Simulation summary

* diamond-cubic Ge [Fd-3m], substitutional silver dopant, at the measured lattice, charge -2, spin 1/2, about Cs symmetry, nucleus: Ge with 4 Ge at 2.43 to 2.46 Å, 6.17 Å from the atom with the most spin: r2SCAN on HSE06 geometries (remark: probably depends on the cell's size; sensitive to the k-mesh; the isotropic part lacks core polarization) isotropic component of the germanium-73 hyperfine tensor -5.93 MHz, uniaxial part (A∥ − A_iso)/2 of the Ge-73 hyperfine tensor -0.87 MHz
* 4H-SiC [P63mc], Ti on Si's site next to a vacancy of Si, on the hexagonal site of Si and the quasi-cubic site of Si, net spin 3 μB at charge -1 and 2 μB at charge -2: hybrid DFT (HSE06) (remark: the same atoms are lower as another defect; the spin is unsure) double acceptor level (−/2−) above Ev 2.14 eV, double acceptor level (−/2−) below Ec 1.00 eV
* single Fe impurity atom in fluorosilicate glass (FSG) (SiOF) with 7% F, in charge state +1, mean value across supercells: DFT (r2SCAN) (remark: the glass is a bond-switching model) Bader charge of Fe at the transition state of migration 0.87 e, net spin moment at the migration saddle point 3 μ_B, nearest-neighbor distance of Fe at the transition state of migration 2.10 Å, deformation energy of the glass at the diffusion transition state 0.59 eV
* Ru2Al3 [I4/mmm], Na on Al's site, the lowest of the inequivalent sites, rich limits set by the pure elements or spontaneous vacancies, ignoring other compounds: DFT (r2SCAN) (remark: not checked against measurements) heat of solution of bulk sodium at the Ru-rich limit 2.44 eV, heat of solution of bulk sodium at the Al-rich limit 3.72 eV
* amorphous InGaZnO4, reaction In-O + HBr → In-Br + H-O of one molecule with one In-O bond, at one 2.19 Å bond picked as typical, with the attacked In bonded to 6 O, and the leaving O to 4 In at angles of 108°, 112° and 139° to the bond: r2SCAN on r2SCAN+rVV10 geometries (remark: the same calculation in r2SCAN+rVV10 missed its lab check on reaction energies; a learned potential made the glass; other bonds change too; the search is unsure in glasses with a metal; the molecule falls apart with no barrier; the attacked bond doesn't fully break) reaction energy ΔE referenced to the isolated molecule and the bare glass, negative if favorable 2.36 eV
* reaction Ni(EtCp)2* → Ni(EtCp)* + (EtCp)* on Al/Ni-terminated NiAl(110) precovered with 11.0 H per nm², lateral cell area: 1.64 nm²: harmonic transition-state theory on optB88-vdW//rev-vdW-DF2 (remark: the same calculation in rev-vdW-DF2 missed its lab check on clean surfaces' barriers; any barrier to entering the layer is left out; may be too fast, as any rise to the separated fragments isn't counted) log10(reaction probability per collision from the gas) at 300 °C, site blocking by the layer ignored -3.0
* Ir(Me-amd)(CO)2 adsorbed on Ir(111) precovered with 5.6 CO per nm², 1.61 nm² cell, Me-amd: N,N'-dimethylacetamidinate: RPBE//rev-vdW-DF2 (remark: the same calculation in rev-vdW-DF2 missed its lab check on clean surfaces) adsorption energy, with more negative values meaning stronger binding 0.65 eV, coverage-induced change in adsorption energy from the clean surface (positive if weaker) 2.11 eV
* amorphous In-Ga oxide (In:Ga = 1:2), H atom (of a hydroxyl; nearest O at 0.981 and 1.86 Å; its O has Ga at 1.81 Å (which has 4 O), Ga at 2.06 Å (4 O)) at interstitial H (charge -1; as a hydroxyl; nearest metals Ga at 2.4 Å, Ga at 2.5 Å, Ga at 2.7 Å, Ga at 2.8 Å and In at 3.2 Å): HSE06 on r2SCAN geometries (remark: such values missed their lab check, which had only other elements; a learned potential made the glass; it may ionize in a larger cell; metals trap two of the electrons, and in HSE06 such forms are almost never as stable as charge +1) C_Q(²H) 0.243 MHz, electric field gradient asymmetry parameter 0.09
* adsorbed W monomer on Cu(110) stretched biaxially by 1.5%: r2SCAN+rVV10 (remark: this method missed its lab check on metal adatoms; functionals disagree on its spin; one such structure, met by chance) adsorption energy relative to the gas-phase atom after incorporation into or restructuring of the surface -5.001 eV
* α-cristobalite SiO2(101) with 4.9 Q³ silanols/nm², C atom (in a molecule with no bond to the surface; bonded to 3 H and C) of intact adsorbed HNEtMe, surface concentration Γ = 0.61 nm⁻²: r2SCAN on r2SCAN+rVV10 geometries (remark: at best metastable, as a reacted form is lower) Q_Bader of C (ground state) 0.01 e, Bader charge of C with the core hole (hole charge included) -1.12 e, adsorbate Bader electron gain in the core-hole state (overstates charge transfer) 0.06
* Co replacing Ti at the (131) twin boundary in C54-phase TiSi2, 0.73 nm² of boundary area per solute atom, cell axes in order of increasing length a, b, c: DFT (PBEsol) (remark: not checked against measurements) ΔE_seg for the lowest-energy segregation site, bulk TiSi2 substitutional reference (negative = attractive) -0.71 eV
* Zn2SnO4 (P4122) with 3.12% of the O sites occupied by F (1.5×10²¹ cm⁻³), q = 0 dopants repeated periodically, site bonded to 3 Zn and 1 Sn, r2SCAN lattice constants of the undoped host, site point group 1, spin-orbit omitted: TASK on r2SCAN geometries (remark: the same calculation in HSE06 missed its lab check; another form is close in energy, and other methods may prefer it) calculated carrier-induced bandgap shift at matched electron density (undoped host, uniform neutralising background) -0.055 eV, upward shift of the absorption onset energy (pristine host, same electron density, uniform neutralising background) 1.244 eV, Drude effective mass of the pure host with as many conduction electrons on a homogeneous positive background 0.481 m0, unscreened plasma frequency of the undoped host with the same number of electrons in a jellium background 2.10 eV
* amorphous In-Ga-Zn oxide (In:Ga:Zn = 2:3:1), O atom (bonded to 1 In, 2 Ga and 1 Zn at 1.88 to 2.22 Å), defect-free, quenched sample 3: DFT (r2SCAN) (remark: such values missed their lab check; a learned potential made the glass) NQCC C_Q for ¹⁷O -2.13 MHz, electric field gradient asymmetry parameter 0.61
* β-Si3N4(10-10) with 4.5 NH2 and 4.5 NH per nm², gain peak (mostly the twist of NH2 bonded to Hf and Si) in the infrared difference spectrum (after less before, reacting groups only, field normal to the surface, 20 cm-1 line width) of the step N-H* + HfCl4 → N-HfCl3* + HCl, 1.3 nm² cell: r2SCAN+rVV10 (remark: such values missed their lab check in r2SCAN+rVV10; the product may have lower forms) ν̃_harm 1096 1/cm
* N_O-H complex near the a-Al2O3/a-InGaZn4O7 interface, 2.2 Å into the a-InGaZn4O7 from interface 1: DFT (r2SCAN) (remark: one site in one model; includes a wider rearrangement of the stack; the passivant doesn't stay bonded at the defect; an unsure charge correction; its depth differs with its charge; not checked against measurements) E_bind (> 0 if bound) relative to interstitial H 6.9 Å into amorphous InGaZn4O7, EF at VBM (a-InGaZn4O7) -0.52 eV
* monoclinic HfO2(001) hydroxylated to 7.6 bridged OH groups/nm², N atom (in C11H24HfN3; bonded to 2 C and Hf, and to Hf of the surface) of reacted HfCp(NMe2)3 (turned into C11H24HfN3 (with H from the slab, on Hf and O)), surface concentration Γ = 0.95 nm⁻²: r2SCAN+rVV10 (remark: other products may be lower) N-C bond length (min) 1.47 Å, d_max(N–C) 1.48 Å, d(N–Hf) 2.16 Å, adsorbate–surface N–Hf bond length 2.48 Å, z coordinate relative to the highest non-hydrogen atom of the slab without adsorbate 1.3 Å